Crystal & Symmetry & Functional & Remark & Result \\
\hline
intermetallic La$_{7}$Ru$_{2}$Sn$_{2}$ & Imm2 & r2SCAN & - & ρ × λ (worst axis) 58.2 ×10⁻¹⁶ Ω m²; charge-current spin polarization P$_{j}$ 12 % \\
sodium magnesium technetium nitride NaMg$_{2}$TcN$_{4}$ & Pmn2$_{1}$ & r2SCAN & - & average atomic basin volume of sodium from Bader analysis 8.5 Å³; average atomic basin volume of magnesium from Bader analysis 5.5 Å³; average atomic basin volume of technetium from Bader analysis 11.9 Å³; average atomic basin volume of nitrogen from Bader analysis 19.2 Å³ \\
CeZrN$_{2}$Te & P2$_{1}$/m & r2SCAN & - & volume per atom 20.0 Å^3/atom \\
Bi$_2$IrMg$_6$ & #71 & r2SCAN+rVV10 & - & D(E$_{F}$) with spin-orbit interaction 0.25 per eV per atom \\
rubidium sodium cerium sulfide RbNaCeS$_{3}$ & P2$_{1}$/m & r2SCAN+rVV10 & - & E$_{hull}$ 61 meV/atom; atomization energy per atom 4.34 eV/atom; theoretical density 3.55 g cm⁻³ \\
bismuth chromium oxide BiCrO$_{4}$ & P2$_{1}$/c & r2SCAN+U+rVV10 & Some of its fitted couplings may be false, so none of these values can be relied on & Weiss constant θ 32 K \\
MgTi$_{2}$NiPt$_{2}$Zn$_{2}$ & P$\bar{4}$m2 & r2SCAN & - & principal EFG component V$_{zz}$ at the Zn site -1.08 ×10²¹ V/m²; (V$_{xx}$ − V$_{yy}$)/V$_{zz}$ at the Zn site 0.48; unsigned quadrupole coupling constant (QCC) of Zn 3.19 MHz; highest nuclear quadrupole resonance frequency of zinc 0.919 MHz \\
intermetallic La$_{2}$Pd$_{2}$Au & P4/mbm & r2SCAN & - & D(E$_{F}$) with spin-orbit interaction 0.74 per eV per atom \\